Relaxed structures from a DFT study of HCO adsorbed on Ru(10-15) precovered with 1.8 acac per nm²

They can include metastable forms and reference structures, such as a clean host or a free molecule. Learned potentials proposed many of the starting structures, and made any amorphous part.

A slab (C16H22O7Ru100), relaxed in rev-vdW-DF2 with the first 50 atoms held:
145
Lattice="14.2115 0 0 -6.4626 11.9131 0 0 0 25" pbc="T T F"
Ru 7.378 0.919 6
Ru 6.086 3.301 6
Ru 4.793 5.684 6
Ru 3.501 8.067 6
Ru 2.208 10.449 6
Ru 0.273 0.148 6.134
Ru -1.02 2.53 6.134
Ru -2.312 4.913 6.134
Ru -3.605 7.296 6.134
Ru -4.897 9.678 6.134
Ru 4.793 1.058 6.803
Ru 3.501 3.441 6.803
Ru 2.208 5.824 6.803
Ru 0.916 8.206 6.803
Ru -0.377 10.589 6.803
Ru 11.899 0.287 6.937
Ru 10.607 2.67 6.937
Ru 9.314 5.053 6.937
Ru 8.022 7.435 6.937
Ru 6.729 9.818 6.937
Ru 2.208 1.198 7.607
Ru 0.916 3.581 7.607
Ru -0.377 5.963 7.607
Ru -1.669 8.346 7.607
Ru -2.962 10.729 7.607
Ru 9.314 0.427 7.741
Ru 8.022 2.81 7.741
Ru 6.729 5.192 7.741
Ru 5.437 7.575 7.741
Ru 4.144 9.957 7.741
Ru -0.377 1.338 8.411
Ru -1.669 3.72 8.411
Ru -2.962 6.103 8.411
Ru -4.254 8.485 8.411
Ru -5.547 10.868 8.411
Ru 6.729 0.567 8.544
Ru 5.437 2.949 8.544
Ru 4.144 5.332 8.544
Ru 2.852 7.714 8.544
Ru 1.559 10.097 8.544
Ru 11.25 1.477 9.214
Ru 9.957 3.86 9.214
Ru 8.665 6.242 9.214
Ru 7.372 8.625 9.214
Ru 6.08 11.008 9.214
Ru 4.144 0.706 9.348
Ru 2.852 3.089 9.348
Ru 1.559 5.471 9.348
Ru 0.267 7.854 9.348
Ru -1.026 10.237 9.348
Ru 8.67 1.623 10.022
Ru 7.388 4.006 10.021
Ru 6.085 6.388 10.022
Ru 4.802 8.779 10.029
Ru 3.497 11.147 10.013
Ru 1.571 0.858 10.129
Ru 0.277 3.236 10.13
Ru -1.014 5.62 10.126
Ru -2.3 8.003 10.121
Ru -3.604 10.376 10.118
Ru 6.07 1.759 10.777
Ru 4.782 4.146 10.771
Ru 3.487 6.521 10.771
Ru 2.211 8.91 10.772
Ru 0.908 11.283 10.78
Ru 13.178 0.979 10.948
Ru 11.89 3.367 10.944
Ru 9.308 8.124 10.945
Ru 10.589 5.753 10.954
Ru 8.003 10.505 10.955
Ru 3.488 1.893 11.631
Ru 2.194 4.261 11.645
Ru 0.897 6.644 11.637
Ru -1.692 11.395 11.61
Ru 10.564 1.101 11.728
Ru 9.29 3.497 11.725
Ru 7.986 5.878 11.724
Ru 6.707 8.261 11.714
Ru -0.377 9.057 11.674
Ru 5.419 10.644 11.74
Ru -0.428 4.45 12.323
Ru -1.69 6.799 12.327
Ru -2.985 9.163 12.326
Ru -4.272 11.504 12.31
Ru 0.882 1.988 12.367
Ru 7.943 1.236 12.472
Ru 6.698 3.637 12.456
Ru 5.388 5.983 12.487
Ru 4.109 8.405 12.465
Ru 2.759 10.763 12.484
Ru 12.55 2.232 13.148
Ru 11.298 4.602 13.115
Ru 8.719 9.327 13.104
Ru 7.446 11.751 13.148
Ru 10.03 6.973 13.151
Ru 5.427 1.439 13.269
Ru 4.17 3.822 13.31
Ru 2.905 6.196 13.317
Ru 1.588 8.559 13.273
Ru 0.327 10.998 13.331
O 0.657 1.335 14.438
O 10.329 5.563 14.802
O 8.872 7.971 14.75
C -0.33 2.188 14.886
H 0.957 3.923 14.88
O 6.39 11.259 14.864
C 2.468 6.971 15.048
H 6.133 7.959 15.04
H -2.505 9.592 15.028
H 3.699 11.545 15.051
C 4.412 0.937 15.216
H 3.325 1.07 15.216
O 4.398 3.32 15.201
C 12.153 0.334 15.317
C 12.594 1.687 15.326
C 5.173 2.187 15.255
O 1.977 8.128 15.272
O -0.377 11.091 15.251
C -1.607 11.511 15.37
C 0.224 3.431 15.54
H 9.611 3.139 15.586
C 8.082 7.353 15.58
H 7.003 3.203 15.688
C 9.461 5.256 15.725
C -2.606 10.449 15.72
H -3.641 10.814 15.701
H -0.573 4.147 15.78
H 11.987 2.385 15.903
H 2.558 6.291 15.932
C 6.805 8.041 15.92
C 4.354 11.877 15.883
H 7.053 1.442 16.029
C 6.431 2.346 16.07
C 8.395 6.084 16.096
H 6.968 9.118 16.076
H 10.327 0.796 16.404
C 9.662 3.92 16.366
H 0.748 3.146 16.47
H 4.462 11.016 16.559
H -2.368 10.07 16.729
H 10.671 3.881 16.808
H 7.71 5.685 16.844
H 6.306 7.59 16.786
H 6.158 2.547 17.124
H 8.921 3.713 17.146

A slab (C16H22O7Ru100), relaxed in rev-vdW-DF2 with the first 50 atoms held:
145
Lattice="14.2115 0 0 -6.4626 11.9131 0 0 0 25" pbc="T T F"
Ru 7.378 0.919 6
Ru 6.086 3.301 6
Ru 4.793 5.684 6
Ru 3.501 8.067 6
Ru 2.208 10.449 6
Ru 0.273 0.148 6.134
Ru -1.02 2.53 6.134
Ru -2.312 4.913 6.134
Ru -3.605 7.296 6.134
Ru -4.897 9.678 6.134
Ru 4.793 1.058 6.803
Ru 3.501 3.441 6.803
Ru 2.208 5.824 6.803
Ru 0.916 8.206 6.803
Ru -0.377 10.589 6.803
Ru 11.899 0.287 6.937
Ru 10.607 2.67 6.937
Ru 9.314 5.053 6.937
Ru 8.022 7.435 6.937
Ru 6.729 9.818 6.937
Ru 2.208 1.198 7.607
Ru 0.916 3.581 7.607
Ru -0.377 5.963 7.607
Ru -1.669 8.346 7.607
Ru -2.962 10.729 7.607
Ru 9.314 0.427 7.741
Ru 8.022 2.81 7.741
Ru 6.729 5.192 7.741
Ru 5.437 7.575 7.741
Ru 4.144 9.957 7.741
Ru -0.377 1.338 8.411
Ru -1.669 3.72 8.411
Ru -2.962 6.103 8.411
Ru -4.254 8.485 8.411
Ru -5.547 10.868 8.411
Ru 6.729 0.567 8.544
Ru 5.437 2.949 8.544
Ru 4.144 5.332 8.544
Ru 2.852 7.714 8.544
Ru 1.559 10.097 8.544
Ru 11.25 1.477 9.214
Ru 9.957 3.86 9.214
Ru 8.665 6.242 9.214
Ru 7.372 8.625 9.214
Ru 6.08 11.008 9.214
Ru 4.144 0.706 9.348
Ru 2.852 3.089 9.348
Ru 1.559 5.471 9.348
Ru 0.267 7.854 9.348
Ru -1.026 10.237 9.348
Ru 8.68 1.627 10.028
Ru 7.378 3.999 10.014
Ru 6.086 6.388 10.02
Ru 4.8 8.766 10.023
Ru 3.492 11.148 10.023
Ru 1.567 0.849 10.124
Ru 0.275 3.232 10.126
Ru -1.013 5.621 10.126
Ru -2.298 8.006 10.131
Ru -3.595 10.381 10.129
Ru 6.09 1.757 10.77
Ru 4.784 4.144 10.765
Ru 3.484 6.518 10.779
Ru 2.213 8.905 10.767
Ru 0.913 11.291 10.766
Ru 13.173 0.988 10.922
Ru 10.594 5.739 10.944
Ru 9.305 8.14 10.944
Ru 8.01 10.499 10.926
Ru 11.88 3.357 10.974
Ru 3.478 1.893 11.626
Ru 2.192 4.249 11.64
Ru 0.896 6.644 11.627
Ru -1.684 11.42 11.639
Ru 10.591 1.114 11.728
Ru 9.297 3.493 11.742
Ru 7.968 5.872 11.734
Ru 6.721 8.268 11.717
Ru -0.382 9.048 11.66
Ru 5.396 10.634 11.715
Ru 0.885 2.015 12.321
Ru -0.379 4.392 12.314
Ru -2.986 9.202 12.322
Ru -4.28 11.55 12.316
Ru -1.7 6.756 12.359
Ru 8.019 1.237 12.457
Ru 6.667 3.629 12.466
Ru 5.39 5.969 12.485
Ru 4.105 8.4 12.466
Ru 2.751 10.751 12.486
Ru 9.971 6.997 13.125
Ru 7.35 11.687 13.101
Ru 12.631 2.166 13.152
Ru 11.309 4.627 13.156
Ru 8.723 9.389 13.152
Ru 5.479 1.427 13.288
Ru 4.154 3.812 13.317
Ru 2.889 6.179 13.314
Ru 1.584 8.561 13.267
Ru 0.248 10.94 13.296
O -1.936 6.122 14.434
H 2.564 0.832 14.796
O 10.173 4.202 14.836
H -1.566 8.711 14.835
H 4.471 11.464 14.807
C -2.893 7.002 14.886
H 5.382 9.685 14.883
H 7.527 4.516 14.983
C 2.357 6.962 15.008
O 12.979 2.011 15.138
O 3.928 3.105 15.143
C 7.48 10.295 15.136
C 12.775 0.694 15.157
C 4.422 1.836 15.151
H 6.545 8.374 15.161
O 8.662 9.672 15.169
C 7.477 11.743 15.241
C 9.511 5.229 15.269
C 10.015 6.557 15.316
O 1.944 8.142 15.27
O -0.159 11.236 15.286
C 5.836 1.716 15.449
C 6.291 9.408 15.432
H -2.599 11.673 15.425
H 0.672 0.309 15.512
C 11.366 0.279 15.51
C 6.668 0.561 15.521
C 3.422 0.762 15.486
H 10.747 1.183 15.486
C -2.321 8.257 15.496
H 8.513 1.692 15.713
H 6.335 2.654 15.7
H -3.112 8.989 15.709
C 8.142 4.934 15.805
H 2.282 6.206 15.83
H 9.411 7.298 15.844
H 2.226 11.816 15.772
C 8.06 0.753 16.061
H 7.641 5.826 16.201
H -1.813 7.995 16.442
H 3.052 0.93 16.515
H 6.069 9.448 16.514
H 4.874 11.758 16.524
H 8.219 4.167 16.592
H 8.004 0.788 17.163

A slab (C16H22O7Ru100), relaxed in rev-vdW-DF2 with the first 50 atoms held:
145
Lattice="14.2115 0 0 -6.4626 11.9131 0 0 0 25" pbc="T T F"
Ru 7.378 0.919 6
Ru 6.086 3.301 6
Ru 4.793 5.684 6
Ru 3.501 8.067 6
Ru 2.208 10.449 6
Ru 0.273 0.148 6.134
Ru -1.02 2.53 6.134
Ru -2.312 4.913 6.134
Ru -3.605 7.296 6.134
Ru -4.897 9.678 6.134
Ru 4.793 1.058 6.803
Ru 3.501 3.441 6.803
Ru 2.208 5.824 6.803
Ru 0.916 8.206 6.803
Ru -0.377 10.589 6.803
Ru 11.899 0.287 6.937
Ru 10.607 2.67 6.937
Ru 9.314 5.053 6.937
Ru 8.022 7.435 6.937
Ru 6.729 9.818 6.937
Ru 2.208 1.198 7.607
Ru 0.916 3.581 7.607
Ru -0.377 5.963 7.607
Ru -1.669 8.346 7.607
Ru -2.962 10.729 7.607
Ru 9.314 0.427 7.741
Ru 8.022 2.81 7.741
Ru 6.729 5.192 7.741
Ru 5.437 7.575 7.741
Ru 4.144 9.957 7.741
Ru -0.377 1.338 8.411
Ru -1.669 3.72 8.411
Ru -2.962 6.103 8.411
Ru -4.254 8.485 8.411
Ru -5.547 10.868 8.411
Ru 6.729 0.567 8.544
Ru 5.437 2.949 8.544
Ru 4.144 5.332 8.544
Ru 2.852 7.714 8.544
Ru 1.559 10.097 8.544
Ru 11.25 1.477 9.214
Ru 9.957 3.86 9.214
Ru 8.665 6.242 9.214
Ru 7.372 8.625 9.214
Ru 6.08 11.008 9.214
Ru 4.144 0.706 9.348
Ru 2.852 3.089 9.348
Ru 1.559 5.471 9.348
Ru 0.267 7.854 9.348
Ru -1.026 10.237 9.348
Ru 8.679 1.631 10.029
Ru 7.374 4 10.013
Ru 6.084 6.388 10.022
Ru 4.803 8.771 10.021
Ru 3.5 11.153 10.022
Ru 1.578 0.856 10.121
Ru 0.274 3.228 10.118
Ru -1.014 5.623 10.129
Ru -2.308 8.002 10.13
Ru -3.599 10.385 10.126
Ru 6.089 1.762 10.772
Ru 4.786 4.135 10.78
Ru 3.485 6.524 10.777
Ru 2.197 8.911 10.77
Ru 0.902 11.286 10.771
Ru 13.185 0.976 10.946
Ru 10.593 5.744 10.947
Ru 9.305 8.133 10.944
Ru 11.881 3.357 10.955
Ru 8.004 10.519 10.954
Ru 2.185 4.247 11.609
Ru 0.903 6.658 11.631
Ru -0.392 9.026 11.645
Ru -1.688 11.409 11.637
Ru 10.585 1.113 11.714
Ru 3.5 1.91 11.675
Ru 9.296 3.496 11.739
Ru 7.978 5.866 11.728
Ru 6.705 8.262 11.725
Ru 5.401 10.643 11.724
Ru 0.893 2.015 12.327
Ru -0.395 4.356 12.31
Ru -3.013 9.215 12.323
Ru -4.275 11.564 12.327
Ru -1.703 6.753 12.367
Ru 7.987 1.257 12.464
Ru 6.636 3.616 12.484
Ru 5.358 6.001 12.471
Ru 4.113 8.402 12.456
Ru 2.802 10.748 12.487
Ru 12.596 2.179 13.105
Ru 11.323 4.603 13.148
Ru 9.964 6.997 13.148
Ru 8.713 9.368 13.115
Ru 7.445 11.738 13.151
Ru 5.467 1.411 13.273
Ru 4.206 3.85 13.331
Ru 2.841 6.203 13.269
Ru 1.584 8.587 13.31
Ru 0.319 10.962 13.317
O -1.928 6.1 14.438
O 12.741 0.817 14.747
O 7.74 10.324 14.802
O 10.267 4.111 14.864
C -2.916 6.953 14.886
H -1.628 8.687 14.881
H 9.994 0.782 15.021
H 1.383 2.445 15.015
C -0.112 11.738 15.049
H 7.579 4.391 15.061
C 1.828 5.703 15.218
H 0.741 5.834 15.219
O 1.81 8.086 15.201
O 5.861 0.983 15.271
O 3.507 3.949 15.252
C 9.569 5.099 15.319
C 10.009 6.452 15.326
C 2.586 6.955 15.255
C 2.275 4.365 15.368
C -2.361 8.195 15.54
C 11.946 0.194 15.57
H 7.023 7.897 15.581
C 1.278 3.298 15.711
H 0.242 3.66 15.694
H 4.415 7.974 15.68
C 6.868 10.014 15.719
H -3.159 8.912 15.78
C 10.665 0.876 15.902
C 8.234 4.727 15.89
H 9.402 7.15 15.903
H -0.021 11.06 15.934
H 10.818 1.956 16.049
H 4.471 6.214 16.023
C 3.847 7.116 16.066
C 5.797 10.838 16.085
H 7.745 5.559 16.411
C 7.07 8.678 16.361
H -1.838 7.91 16.471
H 8.348 3.868 16.567
H 1.517 2.914 16.718
H 10.166 0.428 16.77
H 8.076 8.642 16.808
H 5.109 10.436 16.828
H 3.577 7.318 17.12
H 6.325 8.469 17.137

A slab (C16H22O7Ru100), relaxed in rev-vdW-DF2 with the first 50 atoms held:
145
Lattice="14.2115 0 0 -6.4626 11.9131 0 0 0 25" pbc="T T F"
Ru 7.378 0.919 6
Ru 6.086 3.301 6
Ru 4.793 5.684 6
Ru 3.501 8.067 6
Ru 2.208 10.449 6
Ru 0.273 0.148 6.134
Ru -1.02 2.53 6.134
Ru -2.312 4.913 6.134
Ru -3.605 7.296 6.134
Ru -4.897 9.678 6.134
Ru 4.793 1.058 6.803
Ru 3.501 3.441 6.803
Ru 2.208 5.824 6.803
Ru 0.916 8.206 6.803
Ru -0.377 10.589 6.803
Ru 11.899 0.287 6.937
Ru 10.607 2.67 6.937
Ru 9.314 5.053 6.937
Ru 8.022 7.435 6.937
Ru 6.729 9.818 6.937
Ru 2.208 1.198 7.607
Ru 0.916 3.581 7.607
Ru -0.377 5.963 7.607
Ru -1.669 8.346 7.607
Ru -2.962 10.729 7.607
Ru 9.314 0.427 7.741
Ru 8.022 2.81 7.741
Ru 6.729 5.192 7.741
Ru 5.437 7.575 7.741
Ru 4.144 9.957 7.741
Ru -0.377 1.338 8.411
Ru -1.669 3.72 8.411
Ru -2.962 6.103 8.411
Ru -4.254 8.485 8.411
Ru -5.547 10.868 8.411
Ru 6.729 0.567 8.544
Ru 5.437 2.949 8.544
Ru 4.144 5.332 8.544
Ru 2.852 7.714 8.544
Ru 1.559 10.097 8.544
Ru 11.25 1.477 9.214
Ru 9.957 3.86 9.214
Ru 8.665 6.242 9.214
Ru 7.372 8.625 9.214
Ru 6.08 11.008 9.214
Ru 4.144 0.706 9.348
Ru 2.852 3.089 9.348
Ru 1.559 5.471 9.348
Ru 0.267 7.854 9.348
Ru -1.026 10.237 9.348
Ru 8.67 1.627 10.023
Ru 7.389 4.005 10.016
Ru 6.083 6.39 10.013
Ru 4.797 8.778 10.025
Ru 3.496 11.15 10.012
Ru 1.573 0.855 10.134
Ru 0.278 3.236 10.133
Ru -1.01 5.616 10.129
Ru -2.302 8.002 10.125
Ru -3.604 10.381 10.126
Ru 6.071 1.76 10.782
Ru 4.783 4.146 10.772
Ru 3.486 6.524 10.769
Ru 2.211 8.91 10.77
Ru 0.908 11.286 10.776
Ru 13.178 0.978 10.942
Ru 11.886 3.366 10.945
Ru 10.603 5.75 10.939
Ru 9.302 8.139 10.937
Ru 7.994 10.503 10.96
Ru 3.483 1.89 11.633
Ru 2.191 4.262 11.646
Ru 0.902 6.646 11.639
Ru -1.691 11.396 11.612
Ru 10.559 1.108 11.728
Ru 9.299 3.509 11.729
Ru 7.985 5.885 11.719
Ru 6.708 8.265 11.704
Ru -0.371 9.062 11.672
Ru 5.416 10.642 11.736
Ru -0.425 4.437 12.323
Ru -1.646 6.792 12.317
Ru -2.989 9.189 12.323
Ru -4.29 11.502 12.322
Ru 0.883 1.986 12.37
Ru 6.709 3.636 12.446
Ru 7.956 1.24 12.467
Ru 5.386 6.002 12.477
Ru 4.104 8.409 12.465
Ru 2.753 10.755 12.484
Ru 12.561 2.225 13.136
Ru 11.287 4.611 13.145
Ru 10.027 7 13.122
Ru 8.725 9.279 13.145
Ru 7.417 11.768 13.141
Ru 5.415 1.45 13.273
Ru 4.184 3.827 13.289
Ru 2.906 6.194 13.321
Ru 1.585 8.568 13.28
Ru 0.331 10.996 13.336
O 0.62 1.282 14.453
H 7.062 6.206 14.766
H -2.375 9.863 14.818
O 6.272 11.269 14.787
C -0.354 2.146 14.911
O 8.35 8.562 14.95
H 0.937 3.881 14.963
C 8.893 7.316 15.011
C 2.441 6.929 15.057
H 3.619 11.519 15.055
O 4.644 3.516 15.19
O 10.993 4.938 15.162
H -0.801 6.029 15.151
C 12.066 0.345 15.274
C 4.584 1.152 15.331
C 12.539 1.689 15.302
C 5.379 2.364 15.262
C -2.955 6.221 15.306
C -3.897 7.292 15.288
O 1.853 8.044 15.269
O -0.222 11.269 15.275
C -1.462 11.714 15.349
H 3.501 1.305 15.375
H 8.453 5.241 15.371
C 7.953 6.217 15.415
H 7.326 3.268 15.458
H -3.47 8.265 15.53
H -3.526 11.034 15.547
C 0.229 3.343 15.614
H -1.34 7.657 15.642
C -2.496 10.654 15.582
C -1.548 6.584 15.734
H 11.935 2.409 15.86
H -0.563 4.023 15.944
C 4.271 11.909 15.862
H 7.257 1.548 15.953
C 6.713 2.502 15.953
H 2.629 6.288 15.952
H 10.242 0.854 16.335
H 0.788 2.991 16.5
H 7.615 6.405 16.45
H -2.306 10.198 16.569
H 4.395 11.09 16.586
H -1.433 6.297 16.794
H 6.542 2.819 16.998
